{"formula": "MnMg3Se4", "sg": "P-43m", "xc": "r²SCAN+rVV10", "modulus of the manganese nuclear quadrupole coupling e²Qq/h [MHz]": 0.086, "highest NQR transition frequency for Mn [MHz]": 0.026, "electric field gradient Vzz at Se [×10²¹ V/m²]": 2.18, "Se-site field-gradient asymmetry parameter": 0.00}
{"formula": "antiperovskite Mn3NiN", "sg": "Pm-3m", "xc": "r²SCAN", "Re(ε) at 633 nm": 3.5, "dielectric loss factor ε″ at 633 nm wavelength": 19}